Fe3ZnC (Pm-3m, no. 221) ((001) biaxial strain, ε = -0.8%) was studied in CHGNet 0.3.0 (machine-learned potential), where its V/N equals 10.8 Å³ per atom.